DFT results

compound & space group & functional & result \\
\hline
C₇H₁₁ClN₂O₂S & P1̄, no. 2 & HSE & calculated E_gap 4.31 eV \\
Zr₂FePt₃Si₄ & P4̄m2, no. 115 & r²SCAN & Fermi-level density of states g(EF) in the presence of SOC 0.20 per eV per atom; cohesive energy Ec including the spin-orbit interaction 5.87 eV per atom \\
CoRhSi & Cmcm, no. 63 & r²SCAN & Vzz at the Si nucleus -2.60 ×10²¹ V/m²; asymmetry parameter η of the Si EFG tensor 0.32 \\
Na6NiO4 & Cc & r2SCAN+U & n-type DOS effective mass 0.23 m_0; effective density of states at the conduction band edge at 300 K 2.7e+18 per cm³; energy difference from the first conduction band to the next with the same spin 1.05 eV; spin splitting between the conduction band edges 0.09 eV; mh* 7.9 m_0; valence-band density-of-states effective mass 7.0 m_0 \\